First-principles data

Q: What does DFT-r2SCAN give for ordered Hg0.5Zn0.5Se0.5Te0.5(100) surface (No. 31) (6.4 Å film)?
A: The surface energy per unit area is 0.23 J/m2.

Task: estimate the DFT-r2SCAN result for the (010) surface of Rh3CuZn2 (Cmmm) (12.6 Å film).
Answer: surface energy per unit area 1.86 J/m2

Q: What does r²SCAN+rVV10 give for the (110) surface of AgCu9 (Pmmm) (8.3 Å film)?
A: The surface energy per unit area is 1.72 J/m2.

Task: estimate the DFT-PBEsol result for Ti3NSe(110) surface (No. 63) (9.2 Å film).
Answer: surface energy per unit area 1.88 J/m2